Calculated properties

Compound, Symmetry, Case, Functional, Remark, Result
LiAg3, P63/mmc, "Cu substituting for Li, 25% Cu", DFT (PBE), doubtful, N(E) within ~0.4 eV of EF 0.288 states/eV per atom
Sn3PtSe8, R-3m, -, WC, -, conduction-band effective mass 0.50 m₀